First-principles data

We ran LAK on r2SCAN geometries on a Zn atom (bonded to 4 O; 2.90 Å from the defect) at interstitial H (charge -1; as H on metal; nearest metals Zn at 1.7 Å, Ga at 1.8 Å, Zn at 2.6 Å, Ga at 2.7 Å and Zn at 2.7 Å) in amorphous Ga-Zn-O with Ga:Zn = 1:1 (remark: such values missed their lab check; a learned potential made the glass; usually not the lowest form at this charge) and found that its quadrupole coupling C_Q of ⁶⁷Zn is 26.7 MHz.
We ran r2SCAN meta-GGA on C on Si's site next to Si on C's site in 4H-SiC (P63mc) (in its lowest form at each charge) (remark: not checked against measurements) and found that its transition level above valence band (+1/0) is 0.21 eV, its pressure coefficient of the transition level's height above the valence band (+1/0) is 5 meV/GPa and its pressure coefficient of the transition level's depth below the conduction band (+1/0) is -3 meV/GPa.
We ran BEEF-vdW on rescaled rev-vdW-DF2 geometries on outward diffusion of N at the stepped Mo(321) surface (the most weakly bound atom of an adsorbed layer of 5.4 N atoms/nm² (3 per cell), with the others left on the surface, from its most stable site 2.15 to 4.3 Å deep to that up to 2.15 Å deep) (remark: not checked against measurements; a whole plane shifted sideways, so it may depend on the slab's size) and found that its overall barrier (without zero-point energy) is 1.08 eV.
When oxygen-site carbon paired with gallium-site iron (C_O–Fe_Ga) in β-gallium oxide (charge +3, spin 2, on the Ga site with 6 O at a mean 2.00 Å and the O site with 3 Ga at a mean 1.87 Å, about Cs symmetry, nucleus: O with 3 Ga at 1.87 to 2.09 Å and 1 Fe at 2.15 Å, 2.15 Å from the atom with the most spin) is calculated with r2SCAN on HSE06 geometries (remark: in a test radical the isotropic part was over 25% off the all-electron value), the isotropic ¹⁷O hyperfine coupling a is -12.5 MHz and the axial ¹⁷O hyperfine coupling b (A∥ = a + 2b) is -3.00 MHz.